[ωB97X-D3(BJ)] bimolecular gas-phase exchange GaH(C2H5)2 + BH3 → GaH2(C2H5) + BH2CH2CH3: newly formed Ga–H bond distance in product 1 = 1.57 angstrom, Mayer's bond order for the new gallium-hydrogen bond in the first-listed product = 0.95, Hirshfeld partial charge on the Ga atom of the first product = 0.42 e, newly formed B–C bond distance in product 2 = 1.56 angstrom, MBO of the newly formed B–C bond in product 2 = 1.10, q_Hirshfeld(B) in product 2 = 0.17 e